Computed values

[r2SCAN] tetragonal PaP2 (space group No. 129), (101) face, P termination above P and Pa: perpendicular relaxation of the outermost phosphorus atoms away from the slab's central plane = -0.10 angstrom
[r2SCAN] tetragonal Ru2EuSi2 (space group No. 139), (101) face, a half-occupied layer of Eu termination above Ru: perpendicular relaxation of the outermost europium atoms away from the slab's central plane = -0.18 angstrom
[r2SCAN] cubic GaYF6 (space group No. 225), (100) face, F termination above YGaF4: perpendicular relaxation of the outermost fluorine atoms away from the slab's central plane = 0.02 angstrom
[r2SCAN] NiAs-type IrSb, (0001) face, a half-occupied layer of Sb termination above Ir: perpendicular relaxation of the outermost antimony atoms away from the slab's central plane = 0.20 angstrom
[r2SCAN] Sc5Zr4N10 (space group C2/m), (001) surface, ending in half a plane of N over ZrN: perpendicular relaxation of the outermost nitrogen atoms away from the slab's central plane = -0.18 angstrom
[r2SCAN] monoclinic V2ZnSrO7 (space group No. 14), (10-2) face, O termination above O and O: perpendicular relaxation of the outermost oxygen atoms away from the slab's central plane = -0.06 angstrom
[r2SCAN+rVV10] monoclinic ordered Ca3Sb1.5P0.5 (space group No. 14), (10-1) face, Ca termination above Ca and Ca: perpendicular relaxation of the outermost calcium atoms away from the slab's central plane = -0.40 angstrom
[r2SCAN] tetragonal Fe2BaP2 (space group No. 139), (101) face, a half-occupied layer of Ba termination above Fe: perpendicular relaxation of the outermost barium atoms away from the slab's central plane = -0.20 angstrom
[r2SCAN] orthorhombic PdBaSi2 (space group No. 59), (001) face, Ba termination above 2 Si: perpendicular relaxation of the outermost barium atoms away from the slab's central plane = -0.16 angstrom
[r2SCAN] orthorhombic Zn3Ca2Si (space group No. 69), (111) face, 2 Zn termination above 2 Ca: perpendicular relaxation of the outermost zinc atoms away from the slab's central plane = -0.21 angstrom
[r2SCAN+rVV10] rhombohedral ErTlS2 (space group No. 166), (10-14) face, S termination above TlEr: perpendicular relaxation of the outermost sulfur atoms away from the slab's central plane = -0.08 angstrom
[r2SCAN] tetragonal Ag2BaGe2 (space group No. 139), (101) face, a half-occupied layer of Ba termination above Ag: perpendicular relaxation of the outermost barium atoms away from the slab's central plane = -0.16 angstrom